First-principles data

amorphous InGaZnO4 of low density (5.24 g/cm³), Ga atom (bonded to 5 O; 3.92 Å from the defect) at interstitial H (charge -1; as H on metal; nearest metals Zn at 1.7 Å, Zn at 1.8 Å, In at 3.1 Å, In at 3.4 Å and Zn at 3.7 Å) | r²SCAN (remark: such values missed their lab check; a learned potential made the glass; the structure isn't a minimum in HSE06; usually not the lowest form at this charge; includes a lasting rearrangement of the glass) | quadrupole coupling C_Q of ⁷¹Ga: -14.6 MHz | field-gradient asymmetry η: 0.73